Computed values

| crystal | space group | system | theory | remark | result | experimental value |
|---|---|---|---|---|---|---|
| orthorhombic Ge1 Hf2 O8 Si1 | Cmm2, #35 | Zr_{Hf} (site 1 of 2), 1/8 substitution | HSEsol | - | computed widest gap near the Fermi level 4.441 eV; computed gap between filled and empty levels 4.441 eV | - |
| monoclinic intermetallic In₈Sn₃ | C2/m, #12 | - | HISS | - | computed band gap 0.0 eV | - |
| Mg3V2O8 | Cmce | Fe substituting for Mg (site 2 of 2), 1 in 6 | PBEsol | - | computed widest gap near the Fermi level 0.831 eV; computed gap between filled and empty levels 0.000 eV | undoped Mg3V2O8 (Cmce): optical gap = 3.85 eV (fundamental absorption boundary, optical absorption) |
| rhombohedral As2 C1 V2 | R3̄m, #166 | - | r2SCAN+rVV10 | doubtful: it includes the strain energy of another functional's geometry | energy of formation -0.4 eV/atom | - |
| rhombohedral As3 In5 N1 Sb1 | R3m, #160 | Te_{Sb}, 1/4 substitution | PET-MAD-S 1.6 (machine-learned potential) | - | substitution energy -0.7 eV | - |
| Ta2BSe2 | R-3m | sheet, 1 layer | TASK | doubtful | work function 5.1 eV | - |
| cubic ZrRh₃B (zirconium rhodium boride) | Pm3̄m, #221 | Cu_{Rh}, 1/24 substitution | PET-MAD-S 1.6 (machine-learned potential) | - | substitution energy 1.3 eV | - |
| rhombohedral Cd4 S4 Te1 Zn1(112̄0) slab | R3m, #160 | 8.3 Å thick | TM | - | ionization energy 5.6 eV | - |
| VMo3 | Fm-3m | Cr substituting for V, 1 in 8 | PBEsol | - | substitution energy 0.6 eV | - |
| monoclinic Sr₂HfTiO₆ (strontium hafnium titanium oxide) | C2/m, #12 | Sc_{Ti}, 1/4 substitution | SG4 | doubtful: it includes the strain energy of another functional's geometry | substitution energy 2.0 eV | - |
| FrRbK2Cl4 | P2/m | - | HSE06 | - | volume 37 Å³/atom | - |
| rhombohedral H4 La2 Po1 | R3̄m, #166 | Laᵢ⁰, 49 atoms per supercell | r2SCAN | - | computed widest gap near the Fermi level 0.754 eV; computed gap between filled and empty levels 0.000 eV | - |
| cubic intermetallic TiCo₄Pt | F4̄3m, #216 | Ni_{Co}, 1/16 substitution | r2SCAN | doubtful | density of states within about 0.4 eV of the Fermi level 1.009 states/eV per atom; spin polarisation near the Fermi level -55.70 %; net spin moment of the cell 24.2 μB; largest spin moment on one atom 1.891 μB | - |
| NbS | P3m1 | Y substituting for Nb, 1 in 18 | PBEsol | - | substitution energy -1.2 eV | - |
| trirutile ZnTa₂O₆ | - | Re_{Ta}, 1/8 substitution | r2SCAN | - | net spin moment of the cell 2 μB | - |
| IrGe2 | Fm-3m | (110) surface, 12.5 Å film | r2SCAN | - | mean distance to the nearest neighbour 2.522 Å; distance between the film's outermost nuclei 10.32 Å; shortest distance between two atoms 2.498 Å | - |